{"formula": "SrAg2ZrSn2", "sg": "R3m", "case": "-0.8% biaxial strain in the (0001) plane", "xc": "TPSS", "electronic density of states near the Fermi level (within about 0.2 eV) [states/eV per atom]": 0.210}
{"formula": "rhombohedral indium monoselenide", "case": "-3% [0001] uniaxial strain", "xc": "GW (G0W0@PBE)", "remark": "doubtful: a single step from semilocal orbitals may not be sound here", "computed lowest direct band-gap energy E_dir [eV]": 0.417, "measured": "unstrained InSe (rhombohedral, R3m): smallest direct gap 1.35 eV"}
{"formula": "Ga₂AlAs₂Sb", "sg": "No. 156", "case": "uniaxial strain ∥ [112̄0]: +1.5%, transverse dimensions constant", "xc": "DFT-PBEsol", "computed E_gap [eV]": 0.00}
{"formula": "Eu₂Zn₂In", "sg": "No. 127", "xc": "PBE+U", "maximum spin magnetic moment on a single atom [μ_B]": 6.760}